DFT results

When EuCa₂SnPb₃ [C2/c] is calculated with DFT-PBEsol, the density of states within about 0.4 eV of the Fermi level is 1.167 states/eV per atom, the spin polarisation near the Fermi level is 57.82 %, the largest spin moment on one atom is 6.915 μB and the energy of mixing from EuCa2Sn4 and EuCa2Pb4 in the Immm structure is 0.690 meV/atom.
We ran DFT-PBEsol on Mn₃Ga₂Al₂ [C2/m] and found that its formation energy is -0.14 eV per atom.
When the P_O defect (next to 4 Sc) in scandium dioxide (ScO₂) [C2/m] (1 in 16) is calculated with DFT-r2SCAN, the substitution energy is 4.99 eV.
When the N_O defect in CaLa₂O₄ [Fd3̄m] (1 in 32) is calculated with r2SCAN+D4, the net spin moment of the cell is 1 μB and the largest spin moment on one atom is 0.787 μB.
When the Se_C defect (site 1 of 7) in 21R-carborundum [R3m] (14.3% Se) is calculated with r2SCAN+rVV10, the calculated gap between filled and empty levels is 0.000 eV.
When MgLa₂O₄(110) surface [Cmce] (7.5 Å film) is calculated with WC, the ionization energy is 4.45 eV.
We ran DFT-PBEsol on Mn₅FeCo₄ [P4/mmm] and found that its density of states within about 0.2 eV of the Fermi level is 0.939 states/eV per atom, its spin polarisation near the Fermi level is 80.72 %, its shear modulus (Hill average) is 112.0 GPa, its Young's modulus (Hill average) is 288.7 GPa, its elastic constant C11 is 322.0 GPa and its elastic constant C12 is 181.3 GPa.
We ran DFT-HSE06 on the Mg_Nb defect in Nb₄O₅ [P4₂/nmc] (1 in 16) (remark: doubtful: it includes the strain energy of another functional's geometry) and found that its substitution energy is 0.37 eV.